Crystal, Space group, Theory, Compression modulus [GPa]
trigonal Cr4 Se8 Zr1, "P-3m1, #164", SevenNet-l3i5 (machine-learned potential), 52
cubic As1 Cu3, "Pm-3m, #221", WC, 146